DFT results

At the PBEsol level, trigonal InGa3As3Sb in P3m1, trigonal shows a stiffness matrix element C44 of 26.77 GPa, a VRH Poisson's ratio of 0.274, a HV (empirical estimate) of 4.775 GPa, a longitudinal wave velocity of the polycrystalline aggregate of 4.312 km/s, a polycrystalline shear wave velocity of 2.407 km/s and a Debye temperature (elastic) of 271.1 K.
According to SevenNet-l3i5 (machine-learned potential), trigonal Li6OTe2 in P-3m1, trigonal has a stiffness matrix element C44 of 15.84 GPa, a VRH Poisson's ratio of 0.308, a longitudinal wave velocity of the polycrystalline aggregate of 3.980 km/s, a polycrystalline shear wave velocity of 2.097 km/s and a Debye temperature (elastic) of 270.6 K.
At the rev-vdW-DF2 level, cubic Ba2P in Fm-3m, cubic shows a stiffness matrix element C44 of 6.90 GPa, a VRH Poisson's ratio of 0.342, a longitudinal wave velocity of the polycrystalline aggregate of 3.213 km/s, a polycrystalline shear wave velocity of 1.576 km/s and a Debye temperature (elastic) of 158.5 K.
At the SevenNet-0+D3(BJ) (machine-learned potential) level, hexagonal CaZnOSe in P63mc, hexagonal shows a stiffness matrix element C44 of 31.58 GPa, a VRH Poisson's ratio of 0.307, a longitudinal wave velocity of the polycrystalline aggregate of 5.018 km/s, a polycrystalline shear wave velocity of 2.649 km/s and a Debye temperature (elastic) of 333.5 K.
According to PET-MAD-S 1.6 (machine-learned potential), CsRbMg2P2 in P4mm has a stiffness matrix element C44 of 14.75 GPa, a VRH Poisson's ratio of 0.179, a longitudinal wave velocity of the polycrystalline aggregate of 3.929 km/s, a polycrystalline shear wave velocity of 2.456 km/s and a Debye temperature (elastic) of 265.4 K.
At the MACE-MPA-0 (machine-learned potential) level, tetragonal BaNi2Si2N in I4/mmm, tetragonal shows a stiffness matrix element C44 of 56.07 GPa, a VRH Poisson's ratio of 0.268, a longitudinal wave velocity of the polycrystalline aggregate of 5.445 km/s, a polycrystalline shear wave velocity of 3.067 km/s and a Debye temperature (elastic) of 402.9 K.
According to PET-OMat-S (machine-learned potential), hexagonal ScNiGe in P63mc, hexagonal has a stiffness matrix element C44 of 63.02 GPa, a VRH Poisson's ratio of 0.279, a longitudinal wave velocity of the polycrystalline aggregate of 5.543 km/s, a polycrystalline shear wave velocity of 3.068 km/s and a Debye temperature (elastic) of 405.5 K.
At the PET-OMAD-S (machine-learned potential) level, tetragonal BaScAl in I4/mmm, tetragonal shows a stiffness matrix element C44 of 10.53 GPa, a VRH Poisson's ratio of 0.275, a longitudinal wave velocity of the polycrystalline aggregate of 3.750 km/s, a polycrystalline shear wave velocity of 2.090 km/s and a Debye temperature (elastic) of 219.9 K.
At the PET-OMat-S (machine-learned potential) level, rhombohedral Sr2SbCl in R-3m, rhombohedral shows a stiffness matrix element C44 of 9.27 GPa, a VRH Poisson's ratio of 0.312, a longitudinal wave velocity of the polycrystalline aggregate of 2.935 km/s, a polycrystalline shear wave velocity of 1.533 km/s and a Debye temperature (elastic) of 154.9 K.
According to PET-OMat-S+D3(BJ) (machine-learned potential), rhombohedral Ga3Al2As4Sb in R3m, rhombohedral has a stiffness matrix element C44 of 32.08 GPa, a VRH Poisson's ratio of 0.259, a HV (empirical estimate) of 5.421 GPa, a longitudinal wave velocity of the polycrystalline aggregate of 4.840 km/s, a polycrystalline shear wave velocity of 2.759 km/s and a Debye temperature (elastic) of 316.1 K.
According to PET-OMAD-S (machine-learned potential), tetragonal In2BP3 in I-4m2, tetragonal has a stiffness matrix element C44 of 40.96 GPa, a VRH Poisson's ratio of 0.309, a HV (empirical estimate) of 5.628 GPa, a longitudinal wave velocity of the polycrystalline aggregate of 5.410 km/s, a polycrystalline shear wave velocity of 2.844 km/s and a Debye temperature (elastic) of 348.7 K.
According to PBEsol, cubic VCr in Pm-3m, cubic has a stiffness matrix element C44 of 33.49 GPa and a VRH Poisson's ratio of 0.387.
At the HISS level, cubic CdRh2Al in Fm-3m, cubic shows a stiffness matrix element C44 of 84.86 GPa, a VRH Poisson's ratio of 0.316, a longitudinal wave velocity of the polycrystalline aggregate of 5.520 km/s, a polycrystalline shear wave velocity of 2.861 km/s and a Debye temperature (elastic) of 390.6 K.
According to PET-OMat-S+D3(BJ) (machine-learned potential), tetragonal Ag2GaAlSe4 in I-4, tetragonal has a stiffness matrix element C44 of 11.33 GPa, a VRH Poisson's ratio of 0.402, a longitudinal wave velocity of the polycrystalline aggregate of 3.719 km/s, a polycrystalline shear wave velocity of 1.503 km/s and a Debye temperature (elastic) of 174.5 K.
According to MACE-MPA-0 (machine-learned potential), TiMg2 in P6/mmm has a stiffness matrix element C44 of 28.77 GPa, a VRH Poisson's ratio of 0.271, a longitudinal wave velocity of the polycrystalline aggregate of 6.657 km/s, a polycrystalline shear wave velocity of 3.731 km/s and a Debye temperature (elastic) of 453.3 K.
According to PET-MAD-S 1.6 (machine-learned potential), tetragonal Al5P2AsSb2 in I-4m2, tetragonal has a stiffness matrix element C44 of 48.13 GPa, a VRH Poisson's ratio of 0.259, a HV (empirical estimate) of 5.568 GPa, a longitudinal wave velocity of the polycrystalline aggregate of 5.682 km/s, a polycrystalline shear wave velocity of 3.240 km/s and a Debye temperature (elastic) of 369.8 K.